Computed values

## Sn on In's site with added H near the interface of amorphous HfO2 on amorphous In3GaZn2O8, 6.6 Å into the amorphous In3GaZn2O8 from interface 1
r²SCAN results
remark: one site in one model; not checked against measurements
binding energy (positive if bound) relative to interstitial H 6.3 Å into the amorphous In3GaZn2O8 (Fermi level at the VBM of amorphous In3GaZn2O8): 0.15 eV
binding energy (positive if bound) relative to interstitial H 6.3 Å into the amorphous In3GaZn2O8 (Fermi level at mid-gap of amorphous In3GaZn2O8): 0.15 eV
binding energy (positive if bound) relative to interstitial H 6.3 Å into the amorphous In3GaZn2O8 (Fermi level at the CBM of amorphous In3GaZn2O8): 0.15 eV